Simulation summary

interstitial O at the (101) twin boundary in MnP-type NiSi (one solute atom per 1.01 nm²) was studied in DFT-PBEsol (remark: not checked against measurements; the fracture surfaces are metastable), where its free-surface minus interface segregation energy per solute atom (Rice-Wang, negative = embrittling), with the most stable site on either fracture surface equals -2.06 eV. Within RPBE, Ag at the Σ11 (113)[1-10] symmetric tilt grain boundary in fcc Ir (one solute atom per 0.86 nm²) (remark: only its sign in r2SCAN was checked against measurements) is found to have a free-surface minus interface segregation energy per solute atom (Rice-Wang, negative = embrittling), with the most stable site on either fracture surface of -1.69 eV. As substituting for Si at the (113) twin boundary in C54 TiSi2 (one solute atom per 0.72 nm², with a the shortest axis and c the longest) was studied in DFT-PBEsol (remark: not checked against measurements; the fracture surfaces are metastable), where its Rice-Wang ΔW<sub>sep</sub> per solute, no solute migration to a better surface site after cleavage (< 0 embrittling) equals -0.81 eV. the Ta-doped (20-21)[1-210] symmetric tilt GB in hcp Ru (one solute atom per 0.72 nm²) was studied in DFT-r2SCAN (remark: only its sign was checked against measurements; the host has moments that may be an artifact), where its free-surface minus interface segregation energy per solute atom (Rice-Wang, negative = embrittling), with the most stable site on either fracture surface equals 0.08 eV and its change in work of separation per unit area (solute at its most stable site on either fracture surface) equals 0.02 J/m2. Ag segregant at the N-terminated Cu(111)/WC-type TaN(0001) coincidence interface (one solute atom per 0.66 nm², matched at 4:3 surface cells, rotated by 30°, TaN strained by -0.6% and -0.6%) was studied in RPBE (remark: the same calculation in r2SCAN missed its lab check; an idealized interface, with no sites tried inside the TaN; the fracture surfaces are metastable), where its solute-induced change in the work of separation per solute atom in the Rice-Wang model, solute on the Cu side after fracture (negative = embrittling) equals -0.41 eV. Within RPBE, Zr at the coincidence interface of Cu(111) with Ta-terminated trigonal Ta2N(0001) (one solute atom per 0.72 nm², matched at 13:9 surface cells, rotated by 13.9°, Ta2N strained by -1.2% and -1.2%) (remark: the same calculation in r2SCAN missed its lab check; an idealized interface, with no sites tried inside the Ta2N; the conductor would break within itself first) is found to have a Rice-Wang embrittlement energy per solute atom, signed negative for embrittlers and positive for cohesion enhancers, solute ending up on the Ta<sub>2</sub>N fracture surface of 0.38 eV. interstitial B at the coincidence interface of NiAl(110) with O-terminated α-quartz SiO2(0001) (one solute atom per 1.74 nm², matched at 15:8 surface cells, rotated by 30°, SiO2 strained by 2.9% and 0.8%) was studied in RPBE (remark: the same calculation in r2SCAN missed its lab check; an idealized interface, with no sites tried inside the SiO2; the partner has distorted; the fracture surfaces are metastable; the conductor would break within itself first; the bare oxygen-rich face may have a lower form), where its Rice-Wang embrittlement energy per solute atom, signed negative for embrittlers and positive for cohesion enhancers, solute ending up on the NiAl fracture surface equals 0.50 eV. Within RPBE, the Σ3 (112)[1-10] symmetric tilt grain boundary in CsCl-type RhAl with interstitial B (one solute atom per 0.87 nm²) (remark: not checked against measurements) is found to have a free-surface minus interface segregation energy per solute atom (Rice-Wang, negative = embrittling), with the most stable site on either fracture surface of -1.32 eV. Within DFT-r2SCAN, interstitial H at the coincidence interface of Al-terminated θ-CuAl2(001) with Ti(0001) (one solute atom per 1.08 nm², matched at 3:15 surface cells, rotated by 15°, Ti strained by 0.1% and -3.6%) (remark: this method missed its lab check; an idealized interface, with no sites tried inside the Ti; the partner has distorted; the host has moments that may be an artifact; the interface was relaxed in a higher electronic state; the conductor would break within itself first) is found to have a Rice-Wang embrittlement energy per solute atom, signed negative for embrittlers and positive for cohesion enhancers, solute ending up on the CuAl<sub>2</sub> fracture surface of 0.39 eV and a shift in the work of separation per unit interface area due to segregation, for cleavage leaving the solute on CuAl<sub>2</sub> of 0.06 J/m2. Within DFT-PBEsol, Cl substituting for Si at the coincidence interface of tetragonal WSi2(110) with Ta-terminated WC-type TaN(0001) (one solute atom per 0.71 nm², matched at 4:9 surface cells, rotated by 0.2°, TaN strained by 3.1% and 2.3%) (remark: the same calculation in r2SCAN missed its lab check; an idealized interface, with no sites tried inside the TaN; the conductor would break within itself first) is found to have a Rice-Wang embrittlement energy per solute atom, signed negative for embrittlers and positive for cohesion enhancers, solute ending up on the TaN fracture surface of -4.52 eV. interstitial O at the Σ3 (112)[1-10] symmetric tilt grain boundary in fluorite CoSi2 (one solute atom per 1.04 nm²) was studied in DFT-PBEsol (remark: not checked against measurements; the fracture surfaces are metastable), where its free-surface minus interface segregation energy per solute atom (Rice-Wang, negative = embrittling), with the most stable site on either fracture surface equals -1.19 eV. Cl at the Σ5 (310)[001] symmetric tilt grain boundary in fcc Cu (one solute atom per 0.81 nm²) was studied in DFT-PBEsol (remark: only its sign in r2SCAN was checked against measurements), where its free-surface minus interface segregation energy per solute atom (Rice-Wang, negative = embrittling), with the most stable site on either fracture surface equals -2.90 eV. Within DFT-PBEsol, B at the Rh(111)/N-terminated wurtzite AlN(000-1) coincidence interface (one solute atom per 0.75 nm², matched at 4:3 surface cells, rotated by 30°, AlN strained by -0.1% and -0.1%) (remark: the same calculation in r2SCAN missed its lab check; an idealized interface, with no sites tried inside the AlN; includes a transfer of charge that parted faces wouldn't have) is found to have a Rice-Wang embrittlement energy per solute atom, signed negative for embrittlers and positive for cohesion enhancers, solute ending up on the AlN fracture surface of -3.97 eV. Within DFT-r2SCAN, Si segregant at the Σ3 (112)[1-10] STGB in bcc Mo (one solute atom per 0.73 nm²) (remark: only its sign was checked against measurements) is found to have a Rice-Wang ΔW<sub>sep</sub> per solute, no solute migration to a better surface site after cleavage (< 0 embrittling) of -1.22 eV and a solute-induced change in work of separation, without solute migration to a more stable surface site of -0.27 J/m2. W at the Ir(111)/α-quartz SiO<sub>2</sub>(0001) coincidence interface with O-terminated SiO<sub>2</sub> (one solute atom per 0.83 nm², matched at 13:4 surface cells, rotated by 13.9°, SiO2 strained by -0.4% and -0.4%) was studied in DFT-r2SCAN (remark: this method missed its lab check; an idealized interface, with no sites tried inside the SiO2; the partner has distorted; the fracture surfaces are metastable; the bare oxygen-rich face may have a lower form), where its solute-induced change in the work of separation per solute atom in the Rice-Wang model, solute on the Ir side after fracture (negative = embrittling) equals 0.92 eV and its change in the Griffith work of interfacial separation due to the solute (solute on the Ir fracture surface) equals 0.18 J/m2. Al substituting for Co at the coincidence interface of Si-terminated CoSi2(111) with Ta-terminated WC-type TaN(0001) (one solute atom per 0.86 nm², matched at 7:12 surface cells, rotated by 10.9°, TaN strained by -2.2% and -2.2%) was studied in DFT-PBEsol (remark: the same calculation in r2SCAN missed its lab check; an idealized interface, with no sites tried inside the TaN; the conductor would break within itself first), where its Rice-Wang embrittlement energy per solute atom, signed negative for embrittlers and positive for cohesion enhancers, solute ending up on the TaN fracture surface equals 0.31 eV. N (interstitial) at the (110) NiAl // (0001) Ru coincidence interface (one solute atom per 0.93 nm², matched at 8:15 surface cells, rotated by 30°, Ru strained by -0.2% and -2.2%) was studied in DFT-PBEsol (remark: the same calculation in r2SCAN missed its lab check; an idealized interface, with no sites tried inside the Ru; the conductor would break within itself first), where its Rice-Wang embrittlement energy per solute atom, signed negative for embrittlers and positive for cohesion enhancers, solute ending up on the NiAl fracture surface equals -0.54 eV. Within DFT-r2SCAN, Cl replacing Si at the Σ11 (113)[1-10] STGB in fluorite-structure NiSi<sub>2</sub> (one solute atom per 0.72 nm²) (remark: not checked against measurements) is found to have a free-surface minus interface segregation energy per solute atom (Rice-Wang, negative = embrittling), with the most stable site on either fracture surface of -2.02 eV, a change in work of separation per unit area (solute at its most stable site on either fracture surface) of -0.45 J/m2 and an E<sub>seg</sub>^FS (substitutional in bulk NiSi<sub>2</sub> → lowest-energy site on either fracture surface, negative = bound) of -3.94 eV. Ti at the Ru(0001)/N-terminated wurtzite AlN(000-1) coincidence interface (one solute atom per 0.76 nm², matched at 4:3 surface cells, rotated by 30°, AlN strained by 0.5% and 0.5%) was studied in DFT-PBEsol (remark: the same calculation in r2SCAN missed its lab check; an idealized interface, with no sites tried inside the AlN), where its solute-induced change in the work of separation per solute atom in the Rice-Wang model, solute on the Ru side after fracture (negative = embrittling) equals 1.41 eV. Sn dopant at the coincidence-site-lattice interface between Cu(111) and two stacked graphene sheets (one solute atom per 0.66 nm², matched at 12:13 surface cells, rotated by 16.1°, graphene strained by -1.5% and -1.5%) was studied in RPBE+D4 (remark: the same calculation in r2SCAN missed its lab check; an idealized interface, with no sites tried inside the graphene), where its per-solute change in Griffith work of fracture with the solute retained on the graphene surface (Rice-Wang theory, negative if embrittling) equals 3.41 eV. Within DFT-PBEsol, Cl occupying W sites at the coincidence-lattice interface of tetragonal WSi<sub>2</sub>(110) against Ti-terminated TiN(111) (one solute atom per 0.71 nm², matched at 4:9 surface cells, rotated by 0.2°, TiN strained by 1.2% and 0.4%) (remark: the same calculation in r2SCAN missed its lab check; an idealized interface, with no sites tried inside the TiN; the conductor would break within itself first) is found to have a Rice-Wang embrittlement energy per solute atom, signed negative for embrittlers and positive for cohesion enhancers, solute ending up on the TiN fracture surface of -4.99 eV. Mg at the Mo(110)/TiN(111) coincidence interface with Ti-terminated TiN (one solute atom per 0.98 nm², matched at 14:13 surface cells, rotated by 0.8°, TiN strained by 0.2% and -2.7%) was studied in DFT-PBEsol (remark: the same calculation in r2SCAN missed its lab check; an idealized interface, with no sites tried inside the TiN), where its Rice-Wang embrittlement energy per solute atom, signed negative for embrittlers and positive for cohesion enhancers, solute ending up on the TiN fracture surface equals -1.17 eV. Within DFT-PBEsol, O-segregated Ir(111)/Ti(0001) coincidence interface (one solute atom per 1.02 nm², matched at 16:13 surface cells, rotated by 13.9°, Ti strained by 2.7% and 2.7%) (remark: the same calculation in r2SCAN missed its lab check; an idealized interface, with no sites tried inside the Ti; the interface's composition is only metastable; a lower structure may exist; a lower, rearranged form isn't counted; the conductor would break within itself first) is found to have a solute-induced change in the work of separation per solute atom in the Rice-Wang model, solute on the Ir side after fracture (negative = embrittling) of 2.74 eV. Within DFT-r2SCAN, interstitial N at the Σ11 (113)[1-10] symmetric tilt grain boundary in L12 Al3Sc (one solute atom per 1.11 nm²) (remark: not checked against measurements) is found to have a free-surface minus interface segregation energy per solute atom (Rice-Wang, negative = embrittling), with the most stable site on either fracture surface of -0.28 eV, a change in work of separation per unit area (solute at its most stable site on either fracture surface) of -0.04 J/m2 and a FS segregation energy of the solute from an interstitial site in bulk Al<sub>3</sub>Sc, minimum-energy site on either fracture surface (negative = bound) of -0.97 eV. Within DFT-r2SCAN, interfacial B in the Cu(111)/Si<sub>3</sub>N<sub>4</sub>(0001) coincidence interface (beta polymorph of Si<sub>3</sub>N<sub>4</sub>) (one solute atom per 0.50 nm², matched at 9:1 surface cells, rotated by 0°, Si3N4 strained by -0.3% and -0.3%) (remark: this method missed its lab check; an idealized interface, with no sites tried inside the Si3N4; the fracture surfaces are metastable; may not be fully relaxed; the conductor would break within itself first; includes a transfer of charge that parted faces wouldn't have) is found to have a Rice-Wang embrittlement energy per solute atom, signed negative for embrittlers and positive for cohesion enhancers, solute ending up on the Si<sub>3</sub>N<sub>4</sub> fracture surface of -1.69 eV and a shift in the work of separation per unit interface area due to segregation, for cleavage leaving the solute on Si<sub>3</sub>N<sub>4</sub> of -0.54 J/m2. Within DFT-PBEsol, interstitial H at the metastable form of the coincidence interface of Si-terminated NiSi2(111) with N-terminated TiN(111) (one solute atom per 0.88 nm², matched at 7:12 surface cells, rotated by 10.9°, TiN strained by -2.8% and -2.8%) (remark: the same calculation in r2SCAN missed its lab check; an idealized interface, with no sites tried inside the TiN; the clean interface may be only metastable; the conductor would break within itself first; the fracture surfaces are metastable) is found to have a Rice-Wang embrittlement energy per solute atom, signed negative for embrittlers and positive for cohesion enhancers, solute ending up on the NiSi<sub>2</sub> fracture surface of -0.28 eV. Within DFT-PBEsol, Y substituting for Al at the (01-12) twin boundary in corundum Al2O3 (charge 0, one solute atom per 0.98 nm²) (remark: not checked against measurements) is found to have a free-surface minus interface segregation energy per solute atom (Rice-Wang, negative = embrittling), with the most stable site on either fracture surface of -1.09 eV. Within RPBE, tungsten segregated at the Mo(110)∥Si-terminated 3C-SiC(111) coincidence interface (one solute atom per 0.84 nm², matched at 6:5 surface cells, rotated by 19.5°, SiC strained by 2.3% and 0.2%) (remark: the same calculation in r2SCAN missed its lab check; an idealized interface, with no sites tried inside the SiC) is found to have a solute-induced change in the work of separation per solute atom in the Rice-Wang model, solute on the Mo side after fracture (negative = embrittling) of -0.01 eV. Within RPBE, the (112)[1-10] symmetric tilt GB of C11b WSi<sub>2</sub> with an interstitial C solute (one solute atom per 0.82 nm²) (remark: not checked against measurements) is found to have a Rice-Wang ΔW<sub>sep</sub> per solute, no solute migration to a better surface site after cleavage (< 0 embrittling) of -0.84 eV. Within RPBE+D4, interstitial H at the coincidence interface of C54 TiSi2(001) with two sheets of graphene (one solute atom per 0.59 nm², matched at 1:4 surface cells, rotated by 0.1°, graphene strained by -2.8% and -3.4%, with a the shortest axis and c the longest) (remark: the same calculation in r2SCAN missed its lab check; an idealized interface, with no sites tried inside the graphene) is found to have a Rice-Wang embrittlement energy per solute atom, signed negative for embrittlers and positive for cohesion enhancers, solute ending up on the TiSi<sub>2</sub> fracture surface of -0.32 eV. S substituted for Mo at the (211) twin boundary of C11b-type MoSi<sub>2</sub> (one solute atom per 0.85 nm²) was studied in DFT-PBEsol (remark: not checked against measurements), where its free-surface minus interface segregation energy per solute atom (Rice-Wang, negative = embrittling), with the most stable site on either fracture surface equals -2.98 eV. Within DFT-r2SCAN, substitutional Zr on the Al sublattice at the Σ9 (221)/[1-10] STGB in CsCl-type NiAl (one solute atom per 0.74 nm²) (remark: not checked against measurements; the cut leaves faces that lie above the crystal's plain ones) is found to have a free-surface minus interface segregation energy per solute atom (Rice-Wang, negative = embrittling), with the most stable site on either fracture surface of -0.04 eV, a change in work of separation per unit area (solute at its most stable site on either fracture surface) of -0.01 J/m2 and an E<sub>seg</sub>^FS (substitutional in bulk NiAl → lowest-energy site on either fracture surface, negative = bound) of -1.20 eV.